First-principles data

## Fe₂As₂O₇ [C2/m]
rev-vdW-DF2 results
density of states within about 0.4 eV of the Fermi energy: 0.499 states/eV per atom
spin polarization around the Fermi energy: -97.26 %
maximum local spin moment: 3.617 Bohr magnetons

## TiMo₃Si₂C₆ [P3m1], -1.5% uniaxial strain along [0001]
DFT (LDA) results
density of states within about 0.4 eV of the Fermi energy: 0.443 states/eV per atom

## SrAg2GeSi [Fmm2]
DFT-r2SCAN results
density of states within about 0.4 eV of the Fermi energy: 0.304 states/eV per atom

## TaTiHf₄Si₄ [P4/m]
DFT-r2SCAN results
density of states within about 0.4 eV of the Fermi energy: 0.567 states/eV per atom
Γ-point frequency of the computational cell's topmost phonon branch: 446.0 cm⁻¹

## Ni₂CuAg₅ [P2/m]
DFT-r2SCAN results
density of states within about 0.4 eV of the Fermi energy: 0.577 states/eV per atom
Γ-point frequency of the computational cell's topmost phonon branch: 236.3 cm⁻¹
maximum local spin moment: 0.623 Bohr magnetons
mixing energy relative to NiCu₃ and NiAg₃ in the R3̄m structure: 59.77 meV/atom

## Nb₄VGe [Amm2]
revTPSS results
density of states within about 0.4 eV of the Fermi energy: 0.971 states/eV per atom

## La2AuAg3 [Pmm2]
r2SCAN+SOC results
density of states within about 0.4 eV of the Fermi energy: 0.698 states/eV per atom

## TiPdZn₂ [Imm2]
N12 results
density of states within about 0.4 eV of the Fermi energy: 0.519 states/eV per atom